With DFT (LDA), we obtain for Pt2Ni2Pd (space group Cm) (remark: doubtful: it includes the strain energy of another functional's geometry) a ΔE_mix vs. C2/m Pt2Ni3 and C2/m Pt2Pd3 of 26.69 meV per atom.